DFT results

* FeSi-type AlPd: rMS-RPBEl density of states within about 0.4 eV of the Fermi level 0.268 states/eV per atom
* orthorhombic Ge6MoTi2 [C222]: DFT-PBEsol density of states within about 0.4 eV of the Fermi level 0.365 states/eV per atom
* Ir2GeB2 [I4/mmm]: optPBE-vdW density of states within about 0.4 eV of the Fermi level 0.379 states/eV per atom
* TiW7 [P-4m2], Nb substituting for Ti, 1 in 4: DFT-r2SCAN density of states within about 0.4 eV of the Fermi level 0.588 states/eV per atom
* rhombohedral Ni4O8Sr [R-3m], B substitutional on O (BO) (site 1 of 2), 1 in 16: HISS density of states within about 0.4 eV of the Fermi level 0.153 states/eV per atom, spin polarisation near the Fermi level 100 %, net spin moment of the cell 9 μB, largest spin moment on one atom 1.534 μB
* La2Ru2Ir2As3P [C2]: DFT-r2SCAN density of states within about 0.4 eV of the Fermi level 0.483 states/eV per atom
* hexagonal MoN (molybdenum mononitride) [P6_3/mmc], Fe substitutional on Mo (FeMo) (site 2 of 2), 1 in 16: DFT (LDA) density of states within about 0.4 eV of the Fermi level 0.531 states/eV per atom, net spin moment of the cell 0.002 μB, largest spin moment on one atom 0.001 μB
* tetragonal Ag2AlInPd2Zr2 [P-4m2], neutral vacant Al site (VAl), 32-atom cell: DFT-r2SCAN density of states within about 0.4 eV of the Fermi level 0.447 states/eV per atom
* Bi4P4Te3S [Pm]: DFT-HSE06 density of states within about 0.4 eV of the Fermi level 0.078 states/eV per atom
* orthorhombic CaCu2O3 [Pmmn], H substitutional on O (HO) (4-fold site), 16.7% H: r2SCAN+D3(BJ) density of states within about 0.4 eV of the Fermi level 0.227 states/eV per atom
* tetragonal Cu2Sn [P4/nmm], As substitutional on Sn (AsSn), 1 in 8: r2SCAN+SOC density of states within about 0.4 eV of the Fermi level 0.304 states/eV per atom
* monoclinic CuNi3 [C2/m], Zn substitutional on Cu (ZnCu), 1 in 9: DFT-r2SCAN density of states within about 0.4 eV of the Fermi level 1.004 states/eV per atom, spin polarisation near the Fermi level -67.75 %, largest spin moment on one atom 0.800 μB
* cubic MgSSc3 [Pm-3m], Fe substitutional on Mg (FeMg), 1 in 8: DFT-PBEsol (remark: doubtful) density of states within about 0.4 eV of the Fermi level 0.893 states/eV per atom
* CoPdO3 [R-3], neutral Co interstitial, 40-atom cell: DFT-PBEsol density of states within about 0.4 eV of the Fermi level 0.747 states/eV per atom
* orthorhombic Co3RuSi8 [Fmmm], Au substitutional on Co (AuCo) (site 2 of 2), 1 in 6: HISS+SOC density of states within about 0.4 eV of the Fermi level 0.219 states/eV per atom
* SrPd [C2/m]: DFT-r2SCAN density of states within about 0.4 eV of the Fermi level 0.607 states/eV per atom
* tetragonal Nb3Si2 [P4/mbm]: DFT-HSE06 density of states within about 0.4 eV of the Fermi level 0.447 states/eV per atom
* orthorhombic Si3Zr5 [Fmmm]: MS1 density of states within about 0.4 eV of the Fermi level 0.912 states/eV per atom
* tetragonal Ba2Ge2RhRu [P-4m2], neutral vacant Rh site (VRh), 24-atom cell: DFT-r2SCAN density of states within about 0.4 eV of the Fermi level 0.597 states/eV per atom
* tetragonal Ag3Ba2GaIn4 [P-4m2], neutral vacant Ba site (VBa), 30-atom cell: DFT-PBEsol (remark: doubtful: it relaxed to a cell whose proportions differ from the given one's by over 8%) density of states within about 0.4 eV of the Fermi level 0.535 states/eV per atom
* orthorhombic CoMo2Ta6W3 [Immm]: optB88-vdW density of states within about 0.4 eV of the Fermi level 0.668 states/eV per atom
* tetragonal Ir4Mg3Ta [P4/mmm], neutral vacant Mg site (VMg) (site 1 of 3), 32-atom cell: DFT-PBEsol density of states within about 0.4 eV of the Fermi level 0.356 states/eV per atom
* ScVAu4 [P4/mmm], neutral Au-on-Sc antisite, 24-atom cell: DFT-PBEsol density of states within about 0.4 eV of the Fermi level 0.613 states/eV per atom, spin polarisation near the Fermi level 24.82 %, net spin moment of the cell 6.603 μB, largest spin moment on one atom 1.627 μB
* Pd3Au4 [Immm], neutral Pd-on-Au antisite (next to 4 Au and 8 Pd), 35-atom cell: rev-vdW-DF2 density of states within about 0.4 eV of the Fermi level 0.866 states/eV per atom
* tetragonal Au3MoPd12 [P4/mmm], neutral vacant Pd site (VPd) (site 5 of 5), 32-atom cell: r2SCAN+SOC density of states within about 0.4 eV of the Fermi level 1.028 states/eV per atom
* Pt3Al [I4/mcm], W substituting for Pt (site 1 of 2), 4.17% W: DFT-PBEsol density of states within about 0.4 eV of the Fermi level 0.537 states/eV per atom
* BaW4O12 [Im-3m], P substituting for O, 1 in 24: r2SCAN+D3(BJ) density of states within about 0.4 eV of the Fermi level 0.179 states/eV per atom
* tetragonal AgLaYZn [P4mm], Sr substitutional on Y (SrY), 1 in 8: DFT-HSE06 density of states within about 0.4 eV of the Fermi level 0.700 states/eV per atom
* hexagonal Pt2Sn3 [P6_3/mmc], Ni substitutional on Sn (NiSn) (10-fold site), 16.7% Ni: rev-vdW-DF2 density of states within about 0.4 eV of the Fermi level 0.573 states/eV per atom, spin polarisation near the Fermi level -12.77 %, net spin moment of the cell 0.539 μB, largest spin moment on one atom 0.359 μB
* hexagonal N5Ta3V2 [P-6m2], neutral vacant N site (Va_{N}) (site 3 of 3), 40-atom cell: r2SCAN+SOC density of states within about 0.4 eV of the Fermi level 0.171 states/eV per atom
* cubic AgCuLaY [F-43m], Ca substitutional on Y (CaY), 1 in 8: DFT-PBEsol density of states within about 0.4 eV of the Fermi level 0.896 states/eV per atom
* trigonal LaMgPt [P31m], neutral C in an interstitial position (C_{i}), 27-atom cell: rev-vdW-DF2 density of states within about 0.4 eV of the Fermi level 0.634 states/eV per atom